ZrGeO4 [I41/amd]; PBEsol; formation energy -2.66 eV per atom
Pd3ZnO6 [Cmmm, orthorhombic]; PBEsol; formation energy -0.72 eV per atom
Ta3NbMo3Pt [Pmmm]; MACE-MPA-0 (machine-learned potential); formation energy -0.27 eV per atom
Mo2RhCu [Pmmm]; PET-MAD-S 1.6 (machine-learned potential); formation energy 0.06 eV per atom
BaAu2In [R-3m]; PBEsol; formation energy -0.55 eV per atom
ordered GeS0.5SeTe0.5 [P3m1, trigonal]; optB86b-vdW; formation energy -0.12 eV per atom
aluminium nitride (AlN) [R3m, rhombohedral]; PET-OMat-S+D3(BJ) (machine-learned potential); formation energy -1.54 eV per atom; vs measured: AlN (wurtzite, P63mc): formation enthalpy = -318.4 kJ/mol (300 K)
TiAuAl [F-43m, cubic]; r2SCAN; formation energy -0.53 eV per atom